Calculated properties

According to ωB97M-V//ωB97X-D3(BJ), the gas-phase dissociation n-C3F7OCF=CF2⁺ → CF2OCFCF2⁺ + C2F5 (parent molecule: perfluoro(propyl vinyl ether)) (remark: not checked against measurements) has a dissociation energy at 0 K of 2.48 eV. According to HSE06 on r²SCAN+rVV10 geometries, GaN:Ti with compensating cation vacancies, layered hexagonal with the layers fixed flat, cation-site fractions 12.5% Ti and 4.17% vacant (no applied stress, one SQS realization with cell contents Ga40Ti6N48) (remark: not checked against measurements) has a highest filled level relative to the wurtzite phase's (aligned at the anions) of -0.14 eV and a lowest empty level relative to the wurtzite phase's (aligned at the anions) of -0.25 eV. At the DFT (r2SCAN) level, In_Ga in beta-gallium sesquioxide (C2/m, monoclinic) (charge-neutral, on the Ga(oct) sublattice) shows an on-site force constant of In (softest direction) of 15.2 eV/Å², an on-site force constant of In (intermediate direction) of 22.2 eV/Å² and an on-site force constant of In (stiffest direction) of 25.0 eV/Å². According to DD-r²SCAN, As on N's site in beta-Si3N4 (P63/m) (on the N site with 3 Si neighbours at a mean 1.74 Å, net spin 1 μB at charge -1 and 0 μB at charge -2, in a metastable form at charge -2) (remark: one charge is never the lowest (negative U); such barriers missed their lab check, and real ones can be far lower) has a classical capture barrier from the configuration-coordinate curves (electron capture at charge -1) of 0.04 eV, a Marcus capture barrier (electron capture at charge -1) of 0.05 eV and a Marcus capture barrier (hole capture at charge -2) of 2.42 eV. According to ωB97M-V/C-PCM//B3LYP-D4, the breaking of the In-N bond in a cluster model of InN, In(OH)F(H2O)-NHIn(OH)2(H2O), on reaction with HF2⁻ in the aqueous phase (3 added explicit waters, c(etchant) = 1 mol/L, via initial addition of the new group to the metal) (remark: this method missed its lab check; the change with temperature is unreliable; the metal has fewer neighbors than in many solids, so may react far more easily than its film; the metal may hold too few waters; ωB97M-V's barriers on metals are below measured ones; forms with a further bridge, which can be much lower, were left out) has a log10 of the Eyring rate per bond in s⁻¹ (80 °C, 1 mol/L of etchant) of 1.2. According to DFT (r2SCAN), Si on Ga's site in InGaZnO4 (P2/m) (Ga and Zn ordered in rows, charge +1, atom: Ga with 5 O at 1.87 to 2.09 Å, 3.3 Å from the defect) has a Bader charge of Ga (ground state) of 1.93 e and a change in the Bader charge of Ga (from the perfect crystal) of 0.00 e. According to PBEsol at r²SCAN's lattice, the (N_i–P_Si) defect complex in 4H-carborundum (P6_3mc, hexagonal) (4H polytype, charge 0, Cs symmetry, local vibrational mode: the 2nd highest of 3) (remark: may lie within the host's longitudinal optical band) has a harmonic wavenumber of 984 cm-1. At the hybrid DFT (HSE06) level, the (N_O–Al_Si) defect complex in α-quartz silicon(IV) oxide (charge +1, spin 1/2, about C1 symmetry, nucleus: Si with 3 O at 1.59 to 1.63 Å and 1 N at 1.82 Å, 1.82 Å from the atom with the most spin) shows a net spin on the atom (in its Voronoi cell) of 0.008 electrons, a net s spin on the atom (in its PAW sphere) of -0.002 electrons, a net p spin on the atom (in its PAW sphere) of -0.004 electrons and a net d spin on the atom (in its PAW sphere) of 0.004 electrons.